First-principles data

Q: What does r2SCAN ΔSCF on r2SCAN+rVV10 geometries give for a surface Ir atom (bonded to 9 Ir, and to Cl of the adsorbate; 0.1 Å above the adsorbate-free surface's top heavy atom; one of 2 alike) beside intact adsorbed WCl5 on bare Ir(111) (coverage 0.98 per nm²) (remark: its lab check passed, but had no case like this)?
A: The BE(Ir 4f7/2) relative to the Fermi edge with single-line experimental calibration is 60.61 eV, the Ir 4f7/2 BE shift from the substrate signal is -0.20 eV, the initial-state term of ΔE_B(Ir 4f7/2) relative to the substrate line is -0.36 eV and the final-state term of ΔE_B(Ir 4f7/2) relative to the substrate peak is 0.16 eV.